Calculated properties

pristine Co(0001), surface Co atom (bonded to 9 Co, and to Ti of the adsorbate; 0.1 Å below the adsorbate-free surface's top heavy atom) beside the adsorbed product of the step TiCl4 → TiCl3* + Cl*, at a coverage of 1.19/nm²
functional: r2SCAN on r2SCAN+rVV10 geometries
remark: the product may have lower forms
Bader charge on Co in the ground state: -0.46 e
Co Bader charge (core-hole state, incl. hole charge): -0.47 e
ground-state μ_spin(Co): 1.23 μ_B
spin magnetic moment localised on the cobalt site with the core-level vacancy present: 0.20 μ_B

shorted capacitor of wurtzite Al0.67Sc0.33N (0001) on Al(111) and under Ru(0001), 8 cation planes thick, ordered alloy with zigzag chains of the rarer cation, fcc Al and hcp Ru strained to fit the film, abrupt single-domain model
functional: PBEsol with a finer k-mesh on r2SCAN+rVV10 geometries
remark: not checked against measurements; an electrode reconstructed
Eup − E_down per unit area: -0.74 J/m2